First-principles data

zinc blende GaAs in F4̄3m, No. 216, B_Ga-Zn_Ga, charge -1, Cs symmetry, local vibrational mode: the highest of 3 | r2SCAN | harmonic wavenumber: 510 cm-1 | harmonic wavenumber (64-site cell, one k-point): 523 cm-1 | harmonic wavenumber (¹⁰B in place of ¹¹B at the defect's B): 533 cm-1
a free-standing (101) film of 6 cation layers cut from tetragonal (P42/nmc) Hf0.5Zr0.5O2, indexed on a 3.6 × 3.6 × 5.2 Å cell, Hf and Zr in alternate planes, with 2 H2O taken up on each face, doped with 1 La for Hf and 1 interstitial H per 45 Å² cell, dopants in the middle layers | r2SCAN+rVV10 (remark: not checked against measurements; sensitive to the arrangement of H; the k-mesh can miss a band edge) | ionisation energy (face with the higher vacuum level before doping): 6.89 eV | ionisation energy (face with the lower vacuum level before doping): 5.88 eV | electron affinity (face with the higher vacuum level before doping): 2.95 eV | electron affinity (face with the lower vacuum level before doping): 1.94 eV | calculated band gap (counting any surface states): 3.94 eV
fluorinated wurtzite ZnO(10-10), with 11.9 F per nm², ligand transfer F* + SiH2Cl2 → Cl* + SiH2FCl, which hands Cl to a top Zn atom (originally bonded to 4 F and 1 O), 1.34 nm² cell | r2SCAN+rVV10 (remark: the surface is metastable, as it has a lower form) | length of the new Cl-Zn bond in the product: 2.29 Å
Hf₀.₅Zr₀.₅O₂ (Pca2₁) doped with Ti at 12.5% of the cation sublattice, εxx = εyy = -2% referred to the polar phase's (001) plane, this phase's own lowest-energy orientation, one SQS realization, Hf₁₄Zr₁₄Ti₄O₆₄ | r2SCAN+rVV10 (remark: not checked against measurements) | shortest edge of the pseudocubic cell: 4.896 Å | middle edge of the pseudocubic cell: 5.131 Å | longest edge of the pseudocubic cell: 5.254 Å
α-Al₂O₃, C_Al-Si_Al, charge -1, spin 1/2, about C1 symmetry, nucleus: Si with 3 O at 1.61 to 1.63 Å and 1 C at 1.79 Å, part of the defect, 1.79 Å from the atom with the most spin | HSE06 | net spin on the atom (in its Voronoi cell): 0.005 electrons | net s spin on the atom (in its PAW sphere): -0.001 electrons | net d spin on the atom (in its PAW sphere): 0.004 electrons
amorphous gallium-zinc oxide (1:5 Ga:Zn), O atom (bonded to 1 Ga and 2 Zn at 1.84 to 1.93 Å), no defects, quench #4 | r2SCAN (remark: such values missed their lab check; a learned potential made the glass; the sign means little, as η is near 1) | quadrupole coupling C_Q of ¹⁷O: 2.44 MHz | field-gradient asymmetry η: 0.96
wurtzite AlN with Ca on 25% of the cation sites and Sn on 25% of the cation sites, stress-free, one quasi-random Al24Ca12Sn12N48 cell, uniform polarization reversal through the layered hexagonal structure | PBEsol (remark: not checked against measurements) | switching barrier: 175.0 meV per formula unit | energy of the reversed state relative to the start, with the dopants left in place: -1.8 meV per formula unit | spontaneous polarization (half the charge switched along c): 109.2 μC/cm²
β-Ga₂O₃ in C2/m, No. 12, Zn_Ga-Zr_Ga, charge +1, spin 1/2, on the Ga site with 4 O at a mean 1.84 Å and the Ga site with 6 O at a mean 2.00 Å, about C1 symmetry, nucleus: Ga with 6 O at 1.92 to 2.06 Å, 2.02 Å from the atom with the most spin | HSE06 (remark: the sign means little, as η is near 1) | quadrupole coupling eQVzz/h of ⁶⁹Ga: -10.4 MHz | field-gradient asymmetry η: 0.95
single Fe adatom at a close-packed step on vicinal Ta(110) | transition-state theory on RPBE with PBEsol's prefactor (remark: the same calculation in r2SCAN+rVV10 missed its lab check on barriers; the prefactor is assumed, and may be tenfold off) | rate per path of descending the step by exchange (25 °C): 230 s⁻¹ | rate per path of descending the step by exchange (100 °C): 24000 s⁻¹ | rate per path of descending the step by exchange (250 °C): 4.9e+06 s⁻¹ | rate per path of descending the step by exchange (400 °C): 9.2e+07 s⁻¹
Mo in Im-3m, randomly placed Sn atoms on Mo sites, 3.0 per 100 lattice sites | PBEsol | density of states at the Fermi level: 0.56 states/(eV atom)
cubic BAs in F4̄3m, No. 216, point defect Cr_B, total spin moment of 3 μB in the 0 charge state and 4 μB in the -1 charge state | r2SCAN (remark: such energies were too low in their lab check) | vertical emission energy if radiative (electron capture at charge 0): 0.21 eV | vertical photoionization energy (electron release from charge -1): 0.49 eV | vertical emission energy if radiative (hole capture at charge -1): 0.88 eV | vertical photoionization energy (hole release from charge 0): 1.17 eV
bare Si(100), with buckled dimers (p(2×2)), one impact of a neutral 50 eV Ar atom, incident along the normal, on a line that passes 1.31 Å from Si 0.7 Å below the top and 0.90 Å from Si 1.4 Å below the top, slab at 0 K, depths below the host's highest atom, negative above it | r2SCAN molecular dynamics (remark: one trajectory, not a mean) | distance from the projectile to its nearest atom (at 24.4 fs): 1.46 Å | distance from the projectile to its nearest atom (at 33.5 fs): 2.13 Å | distance from the projectile to its nearest atom (at 91.1 fs): 2.52 Å | distance from the projectile to its nearest atom (at 193.7 fs): 3.19 Å | distance from the projectile to its nearest atom (at 244.7 fs): 2.93 Å | distance from the projectile to its nearest atom (at 307.7 fs): 3.99 Å
α-AlF₃(011̄2) at the hexacoordinated surface site, reaction Al* + 3 F* + 3 Hdmae(g) → Al vacancy + Al(dmae)3(g) + 3 HF(g) (dmae = 2-dimethylaminoethoxide) at a top Al atom (originally bonded to 6 F), 1.92 nm² surface cell | RPBE//r2SCAN+rVV10 (remark: r2SCAN+rVV10 missed its lab check on which materials etch) | overall reaction energy per atom removed: 4.27 eV
hydroxylated anatase TiO2(001), with 4.7 terminal OH per nm², surface Ti atom (bonded to 6 O; 1.5 Å below the adsorbate-free surface's top heavy atom) beside intact adsorbed SiCl4, coverage 0.78 per nm² | HSE06 ΔSCF on r2SCAN+rVV10 geometries (remark: its lab check passed, but had no case like this; the real surface's full reconstruction is left out; less sure, as electrons probably drifted into a level that the hole pulls down; less sure for a transition metal in a compound) | core-level Ti 2p3/2 binding-energy shift (relative to the substrate's own line): -0.19 eV
In-for-Ta substitution in amorphous TaB₂, unweighted average over sites | r2SCAN (remark: not checked against measurements; a learned potential made the glass; some hops end in hardly any well; only 2 sites gave a value; sites were chosen for an easy hop of the host's atom) | barrier to hop into a neighbouring Ta vacancy: 0.67 eV | activation energy of the vacancy hop relative to Ta's own (barrier difference less binding): -1.93 eV
aqueous cleavage of the Si-As bond of SiF3-AsH2 (a cluster model of arsenic-doped silicon) by water, associative mechanism, in pure water, 3 extra water molecules treated explicitly | ωB97M-V/SMD//B3LYP-D4 (remark: this method missed its lab check) | Gibbs energy barrier at 25 °C (largest rise from the reactants or any minimum reached first): 55.5 kJ/mol | log10 of the Eyring rate per bond in s⁻¹ (25 °C, in pure water): 3.1